Calculated properties

LDA predicts that YPtGe₃ in I4mm has a density of states within about 0.2 eV of the Fermi energy of 0.294 states/eV per atom.

PBEsol+SOC gives La4Ti2MgZnN2 in I4/mmm a density of states within about 0.2 eV of the Fermi energy of 0.952 states/eV per atom, a maximum local spin moment of 0.700 μ_B and a largest magnitude of the atomic orbital moment μL of 0.024 μ_B.

AM05 gives Mg₃AgCu₂ in P4/mmm a density of states within about 0.2 eV of the Fermi energy of 0.305 states/eV per atom.

optB88-vdW gives Ir2Pt in I4/mmm a density of states within about 0.2 eV of the Fermi energy of 1.321 states/eV per atom and a Fermi-surface average of vF of 4.530 10⁵ m/s.

HISS predicts that CaAl₂Si₂ in P6₃/mmc has a density of states within about 0.2 eV of the Fermi energy of 0.100 states/eV per atom.

HSE06 gives BaTaO₃ in Pm3̄m (in the unit cell of BaScO₃) a density of states within about 0.2 eV of the Fermi energy of 0.211 states/eV per atom.

LDA gives V₂IrC in R3m (+1% strain applied along the [112̄0] axis) a density of states within about 0.2 eV of the Fermi energy of 0.630 states/eV per atom and a Fermi-surface average of vF of 2.958 10⁵ m/s.

TPSS predicts that Zr3Zn in Pm-3n has a density of states within about 0.2 eV of the Fermi energy of 0.886 states/eV per atom.